Simulation summary

## beta-Si3N4 (P63/m), Sb on Si's site, net spin 1 μB at charge -2 and 0 μB at charge -3
HISS results
remark: it has rearranged away from the named sites; such values missed their lab check
vertical photoionization energy for electron emission from charge state -3: 2.42 eV
E_em^vert (h⁺ capture, initial q = -3): 4.20 eV

## monoclinic HfO2 (P21/c), Ba on Hf's site, net spin 1 μB at charge +1 and 0 μB at charge 0
HISS results
remark: the host also self-traps holes; such values missed their lab check
E_abs for hole photoemission to the valence band from q = +1 (vertical): 2.69 eV

## beta-Ga2O3 (C2/m), Cr on Ga's site, on the Ga site with 4 O neighbours at a mean 1.84 Å, net spin 1 μB at charge +2 and 2 μB at charge +1, in a metastable form at charge +1
HSE06 results
remark: the host also self-traps holes; such energies were too low in their lab check
E_abs for hole photoemission to the valence band from q = +2 (vertical): 2.28 eV

## monoclinic zirconium dioxide (P2₁/c), calcium at the zirconium position, net spin 1 μB at charge -1 and 0 μB at charge -2
DD-r²SCAN results
remark: one charge is never the lowest (negative U); the host also self-traps holes; such values missed their lab check
E_abs for hole photoemission to the valence band from q = -1 (vertical): 2.71 eV

## IGZO (P2/m), vacancy–vacancy defect pair (V_In–V_O), with its cations ordered, on the In site with 6 O neighbours at a mean 2.19 Å and the O site with 3 In + 1 Zn neighbours at a mean 2.12 Å, net spin 1 μB at charge +2 and 2 μB at charge +1, in a metastable form at charge +1
HISS results
remark: one charge is never the lowest (negative U); such values missed their lab check
vertical photoionization energy for electron emission from charge state +1: 1.54 eV
E_em^vert (h⁺ capture, initial q = +1): 2.50 eV